First-principles data

At the r2SCAN meta-GGA level, In7P2As2Sb3 (R3m) shows a unit-cell edge length a of 4.414 Å and a c of 75.88 Å. At the r²SCAN+rVV10 level, the Ca6NiAs2 (10-10) surface (P-62m, No. 189) (thickness t = 20.4 Å) shows a DOS within ~0.2 eV of E_F of 0.493 states/eV per atom.